Simulation summary

clean Ru(0001), reaction NH2* → NH* + H* (ligand's decomposition on a metal; following NH3 → NH2* + H), 1.01 nm² simulation cell
functional: RPBE//r²SCAN+rVV10
activation barrier: 0.78 eV
reverse activation barrier E_a(rev): 1.28 eV

gas-phase reaction SiHBr3 → SiBr2 + HBr
functional: r²SCAN-D4//PBE0-D3(BJ)
remark: the same calculation in ωB97M-V missed its lab check on main-group barriers
Eyring activation enthalpy at 298 K (single step): 231.2 kJ/mol

amorphous InGaZnO4 (cooled at 3 K/ps), O atom (bonded to 1 In, 1 Ga and 2 Zn at 1.98 to 2.23 Å), defect-free, quenched sample 1
functional: LAK on r²SCAN geometries
remark: such values missed their lab check; a learned potential made the glass
oxygen-17 quadrupolar coupling C_Q: -2.20 MHz

clean Co(0001), C atom (in C2H6N; bonded to 3 H and N; one of 2 alike) of the adsorbed product of the step SiMe3* → SiMe2* + Me* (earlier: SiMe3(NMe2) dissociates at its bond to NMe2), adsorbed at an areal density of 1.19/nm²
functional: RPBE ΔSCF on r²SCAN+rVV10 geometries
remark: not checked against measurements; the product may have lower forms
C 1s binding energy plus the adsorbate-free surface's work function, minus the 1s binding energy of C bonded to 3 H and one N in gas-phase Me3SiNMe2: -1.20 eV

Si2N2O in Cmc21, F on O's site, charge -1, C1 symmetry
functional: HSE06 at r²SCAN's lattice
length of the defect's F-Si bond: 1.755 angstrom

gallium-doped tetragonal Hf0.5Zr0.5O2 (space group P42/nmc) with Ga on 6.25% of its cation sites and compensating vacancies on 1.56% of its O sites, in-plane lattice fixed to the polar phase's (001) plane at -1% biaxial strain, most stable orientation of this phase, one Hf15Zr15Ga2O63 special quasirandom structure
functional: r²SCAN+rVV10
calculated density: 8.221 g cm⁻³
effective polar phonon frequency ω_eff: 205 cm-1

copper in No. 225, loosely packed step along the [11-2] direction on the (111) facet, non-reconstructed (243) vicinal slab, 1 ML step height, 7.6 Å terrace width
functional: GGA-PBEsol
remark: such dipoles came out smaller than the few measured ones
step dipole moment per repeat unit (positive when it reduces the work function): 0.295 D

pristine RuAl(110), surface Ru atom (bonded to H, 6 Al and 4 Ru, and to C of the adsorbate; 0.1 Å above the adsorbate-free surface's top heavy atom; one of 2 alike) beside intact adsorbed (2,4-dimethylpentadienyl)(ethylcyclopentadienyl)ruthenium, adsorbed at an areal density of 1.00/nm²
functional: r²SCAN ΔSCF on r²SCAN+rVV10 geometries
remark: its lab check passed, but had no case like this; partly dissociated, with a bond stretched by over 18%; its calibration, in a metal, may not carry over
BE(Ru 3d5/2) relative to the Fermi edge with single-line experimental calibration: 278.78 eV

Ge–Ge bond-breaking reaction between HF2⁻ and GeH(SiH3)2-GeH3, a cluster model for SiGe, in water, with 3 extra explicit water molecules and 1 M etchant, via a direct route with no adduct, other than the lowest route identified
functional: r²SCAN-D4/SMD//B3LYP-D4
remark: this method missed its lab check; ωB97M-V's barriers for Ge and SiGe are far above those from measured etch rates
Δ‡G at 25 °C (greatest increase from the reactants or any preceding local minimum): 160.2 kJ/mol

silicon-I, rhenium in an interstitial position, charge -1, spin 1, about Td symmetry, nucleus: Si with 4 Si at 2.35 to 2.38 Å and 1 Re at 2.71 Å, 2.71 Å from the atom with the most spin, mean of 6 alike
functional: HSE
remark: sensitive to the k-mesh; rough, as it's sensitive to the k-mesh; the isotropic part lacks core polarization
A_iso(²⁹Si): 13.0 MHz
anisotropic ²⁹Si hyperfine constant b (A∥ = a + 2b): -0.58 MHz

Si(001) with an overlayer of Si3N4, Si atom (bonded to 4 N at 1.72 to 1.75 Å; 3.4 Å into the amorphous Si3N4 from the interface) in a stack
functional: HSE
remark: one small model of the interface
ground-state Si partial charge from intrinsic atomic orbitals: 1.46 e

LiNbO3-type lithium tantalate, sodium substituting for tantalum
functional: r²SCAN with HSE06 band edges
remark: the host's gap is unsure; the carriers probably lie mostly on the host's atoms
transition level ε(4+/3+) measured from the VBM: 1.19 eV
transition level ε(4+/3+) measured down from the CBM: 4.24 eV
transition level ε(1-/2-) measured from the VBM: 1.68 eV
transition level ε(1-/2-) measured down from the CBM: 3.76 eV
transition level ε(2-/4-) measured from the VBM: 1.71 eV
transition level ε(2-/4-) measured down from the CBM: 3.72 eV